compound & case & method & remark & Et − Ev (0/-1), In0.5Ga0.5As [eV] & EC − Et (0/-1, In0.5Ga0.5As) [eV] & Et − Ev (0/-1), a-Al2O3 [eV] & E_CBM(a-Al2O3) − ε(0/-1) [eV] \\
\hline
interface-adjacent As vacancy in the Al2O3/In0.5Ga0.5As(001) heterostructure with a cation-terminated In0.5Ga0.5As surface & distance into In0.5Ga0.5As from interface 1 of 4.9 Å, interface 1 being the upper (001) face of In0.5Ga0.5As with cation termination, against Al2O3, neighbours 2 Ga + 2 In & HSE06 hybrid DFT & one site in one model; one charge is only metastable; includes a wider rearrangement of the stack; not converged with the cell's size; this method missed its lab check & 0.70 & -0.18 & 3.09 & 2.35 \\